Simulation summary

At the harmonic transition-state theory on optB88-vdW//rev-vdW-DF2 level, the reaction CH3CH2I* → CH3CHI* + H* on Ir(111) precovered with 7.8 Cl per nm² (1.03 nm² cell) (remark: the same calculation in rev-vdW-DF2 missed its lab check on clean surfaces' barriers; the barrier may be too high, as the path starts above the reactants' lowest state; the layer rearranges into a higher form than its reference, and a lower one may exist; the search may have missed a lower arrangement of the layer) shows a log10 of the forward rate constant in s⁻¹ (200 °C) of -4.1, a log10 of the forward rate constant in s⁻¹ (300 °C) of -1.3, a log10 of the forward rate constant in s⁻¹ (400 °C) of 0.7, a log10 of the backward rate constant in s⁻¹ (300 °C, per site at unit coverages) of 6.0 and a log10 of the reaction probability per collision from the gas (300 °C, if the layer doesn't block it) of -13.9.